Computed values

- clean GaAs(001) beta2(2x4), neutral Si atom on As's site, surface supercell of 2.55 nm²: RPBE//r2SCAN+rVV10 (remark: r2SCAN+rVV10 missed its lab check; a carrier lies partly on the slab's underside; may include the trapping of the dopant's carrier) ΔE_seg from atomic layer 7 to atomic layer 1 (top layer = 1), negative if favourable 0.02 eV, segregation energy from the seventh atomic layer to the third atomic layer (a fourfold site) (negative if favourable) -0.02 eV, segregation energy from the seventh atomic layer to the third atomic layer (a threefold site next to one anion) (negative if favourable) -0.05 eV, segregation energy from the seventh atomic layer to the fifth atomic layer, negative if favourable 0.05 eV
- clean InP(001)-2×4 with mixed dimers, neutral O atom on P's site, 2.77 nm² cell: HSE06-D3(BJ)//r2SCAN+rVV10 (remark: r2SCAN+rVV10 missed its lab check; includes a rearrangement of the surface) ΔE_seg from atomic layer 7 to atomic layer 1 (top layer = 1), negative if favourable -0.70 eV